{"compound": "Sr2V2O7", "space_group": "No. 12", "system": "(110) slab, film 5.9 angstroms in thickness", "method": "CHGNet 0.3.0 (machine-learned potential)", "surface energy γ [J/m²]": 0.5}